{"compound": "RuRh2Zn", "space_group": "P4/mmm", "method": "SCAN", "formation energy [eV/atom]": -0.16}
{"compound": "rhombohedral RbMgP3O6", "space_group": "No. 146", "method": "PBEsol+D3", "mean electron effective mass [m_e]": 1.34}